free-standing (-111) slab of monoclinic (P21/c) ZrO2 with 6 cation layers, bare film, 1 Zr replaced by Sn per 44 Å², dopants in the central layers; r²SCAN+rVV10 (remark: not checked against measurements); effective coordination number averaged over Sn sites 6.6; average length of the bonds formed by tin 2.118 Å; average atoms-in-molecules (AIM) charge on tin 2.58 e; average change in bond vectors far from the dopants 0.01 Å